rhombohedral NaLuS₂ (0001)/rhombohedral YOF (0001) interface | r2SCAN+rVV10 | interfacial work of separation: 0.457 J m⁻² | shortest nearest-neighbour distance across the interface: 2.44 Å | interface dipole barrier: -1.26 eV
hexagonal Dy (0001)/tetragonal V₃B₂ (110) interface, fit 3 | r2SCAN+rVV10 | interfacial work of separation: 4.23 J m⁻² | shortest nearest-neighbour distance across the interface: 2.54 Å | contact potential difference: -1.92 eV